compound  space group  system  measured  theory  remark  calculated band gap [eV]
zincblende GaP  -  -  band gap 2.26 eV (cubic, 300 K)  GW (G₀W₀@PBE)  -  2.08
rutile TiO$_{2}$  P4$_{2}$/mnm  -  band gap 3.0 eV (rutile)  DFT-PBE  doubtful  1.85
WMoSeSTe$_{2}$  P3m1  m/n superlattice, m = 1, n = 1  -  DFT (LDA)  -  0.52
InS  -  sheet  -  PBE0@PBE  -  3.36